{"compound": "rhombohedral In6MoO12", "space_group": "#148", "method": "Boltzmann equation in r²SCAN", "relative coherence contribution to the lattice thermal conductivity at room temperature (BTE, r2SCAN) [%]": 34.13, "lattice thermal conductivity anisotropy ratio κ_max/κ_min at room temperature (BTE, r2SCAN)": 1.20, "minimum over directions of the lattice thermal conductivity κl at room temperature from r2SCAN Boltzmann transport [W m⁻¹ K⁻¹]": 2.07, "mean relative spectral width of the phonon modes at room temperature from Boltzmann transport theory at the r²SCAN level [%]": 5.93, "lattice thermal conductivity (κxx + κyy + κzz)/3 at room temperature (r2SCAN, BTE) [W m⁻¹ K⁻¹]": 2.21}
{"compound": "cubic CuSc5S8", "space_group": "#216", "method": "Boltzmann equation in r²SCAN", "relative coherence contribution to the lattice thermal conductivity at room temperature (BTE, r2SCAN) [%]": 6.23, "lattice thermal conductivity anisotropy ratio κ_max/κ_min at room temperature (BTE, r2SCAN)": 1.00, "minimum over directions of the lattice thermal conductivity κl at room temperature from r2SCAN Boltzmann transport [W m⁻¹ K⁻¹]": 4.22, "mean relative spectral width of the phonon modes at room temperature from Boltzmann transport theory at the r²SCAN level [%]": 2.07, "mean phonon thermal conductivity at room temperature calculated with the r2SCAN functional [W m⁻¹ K⁻¹]": 4.22}